At the r2SCAN level, orthorhombic Mn₂FeBe(100) surface [#44] shows a surface energy of 1.87 J/m². According to r²SCAN+rVV10, monoclinic Bi₂CdS₄ [#12] has a volume of 24.4 Å³ per atom. According to RPBE against the same mixture relaxed again, hexagonal MoRe₂Os₅C₂ [#187] (compare: mixture) has an energy in RPBE above the mixture of its competing phases of 75 meV per atom. At the r2SCAN level, YGa3Ge [I4/mmm] shows a formation energy of -0.35 eV per atom. According to r2SCAN, Mn4Ni3Cu9 [P4/mmm] has a spin polarisation of a current along its best direction of 44 %, a largest altermagnetic splitting of 0.70 eV, a mean altermagnetic splitting of 0.103 eV and a lead of the best altermagnetic order over the best other of 40.8 meV per magnetic atom. According to r2SCAN, monoclinic In₃O₄ [#12] has a magnetic moment of 0.00 μB per atom. At the r²SCAN+rVV10 level, La2Ni2Se5 [P4/mmm] shows a density of 6.84 g/cm³, an energy above competing phases of 368 meV/atom, a cohesive energy of 4.63 eV/atom and a states at Fermi level of 0.51 per eV per atom. According to r2SCAN, Lu2Fe4GeSiC2 [Pmma] has a shear modulus of 81 GPa and a Young's modulus of 206 GPa.